Within r²SCAN with HSE06 band edges, the interface between NbRh and InGaP2(001) (remark: this method failed its lab check) is found to have an n-type barrier height of 0.83 eV and a p-type barrier height of 0.90 eV. Within r²SCAN with HSE06 band edges, the interface between La2Ni3 and ZnS(110) (remark: this method failed its lab check) is found to have an n-type barrier height of 0.61 eV and a p-type barrier height of 2.75 eV.